r²SCAN gives hexagonal LaZn3N3 (P63/mmc) a length of lattice vector a of 3.497 Å and a lattice parameter c of 17.64 Å.
r²SCAN predicts that the Se_S defect in rhombohedral Sc2SbS (R-3m) (1 in 7) has a length of lattice vector a of 3.900 Å, a lattice parameter c of 19.59 Å, an average distance from the impurity site to the 6 nearest atoms of 2.768 Å and an atomic volume change ΔΩ/Ω0 of 1.019 %.
WC gives the (010) facet of orthorhombic Ba3Ga2Ge2 (Immm) (7.5 Å film) a WF of 2.03 eV.
HSE06 predicts that monoclinic GaAlS2Se (Cm) has a length of lattice vector a of 12.46 Å, a cell parameter along the b axis of 3.757 Å, a lattice parameter c of 5.519 Å, a volumetric mass density of 3.404 g/cc, a mean NN distance of 2.263 Å and a lattice parameter β (conventional cell) of 115.0 degrees.
PBEsol gives the Ni_Cr defect in rhombohedral Y2CrFe (R3m) (1 in 7) a ΔE_sub of -0.62 eV.
r²SCAN predicts that the (11-20) facet of trigonal MnCu3Al6 (P3m1) (4.1 Å film) has a magnetic moment of 0.41 Bohr magnetons per atom.
HSEsol gives the (100) facet of tetragonal ZrTi2In5 (I4/mmm) (8.5 Å film) a DOS near EF (about ±0.2 eV) of 0.552 states/eV per atom.
PBEsol gives orthorhombic In3AsSb2 (Cmc21) an enthalpy of formation of -0.02 eV atom⁻¹.